Computed values

magnesium tin mercury sulfide MgSnHg₂S₄ in I-42m, tetragonal by HISS -> wavenumber of the lowest-lying optical phonon at the Brillouin zone centre (negative if imaginary) 26.31 cm-1
rubidium barium arsenide RbBaAs in P4/nmm, tetragonal by PET-OMat-S+D3(BJ) (machine-learned potential) -> Hill-averaged shear modulus GH 7.15 GPa, Young's modulus (Voigt–Reuss–Hill average) 18.93 GPa, C11 26.98 GPa, C12 18.76 GPa, C13 8.85 GPa, C33 33.78 GPa
V3HfCN3 in I4mm by GGA-PBEsol -> formation energy from the elements -1.10 eV atom⁻¹
scandium indium aluminum nitride ScInAlN₃ in P3m1, trigonal by GGA-PBEsol -> formation energy from the elements -1.01 eV atom⁻¹
Mg3Zn2S3Se2 in R3m by AK13 -> calculated band gap 3.56 eV
Ge₃Si₁₁ in R3m, rhombohedral, uniaxially strained by +1.6% along [1-100] by PET-OMat-S (machine-learned potential) (remark: without LO-TO splitting) -> highest-frequency Γ mode without LO–TO splitting 488 cm-1
Ga₃BN₄ in P-43m, cubic by LDA -> BN–GaN mixing energy (F-43m endmembers as reference) 202.1 meV/atom
AgC₂N₃ in Pnma, orthorhombic, (001) in-plane biaxial strain of +2% by B1WC -> calculated band gap 4.95 eV
intermetallic CdAu₂Ag₆Zn₃ in C2/m, monoclinic by PET-OMat-S (machine-learned potential) -> bulk modulus 89 GPa
MgCdSSe in P3m1, at 3 GPa by AM05 -> calculated Eg^dir 1.961 eV
lead magnesium zinc selenide PbMg₂ZnSe₄ in Pm, monoclinic by HSE -> ⟨dNN⟩ (Mg site, 4-fold coordination) 2.591 Å
Sn₃Ge₄C in P3m1, trigonal, uniaxially strained by -1% along [0001] by r²SCAN -> average DOS within approximately ±0.2 eV of the Fermi level 0.115 states/eV per atom, E_strain 1.126 meV/atom, σ (uniaxial, tension positive) -1.490 GPa
MoTaSi₃C₅ in R3m, rhombohedral by LDA -> average DOS within approximately ±0.2 eV of the Fermi level 0.389 states/eV per atom
Mo2RuIr5Al4 in I4/mmm by optPBE-vdW -> formation energy from the elements -0.70 eV atom⁻¹
strontium bismuth oxide Sr₂BiO₂ in I4/mmm, tetragonal by HSE -> cell volume per atom 23.8 Å^3/atom
intermetallic Y₂CuAgSn in Pm, monoclinic by HSE -> calculated band gap 0.00 eV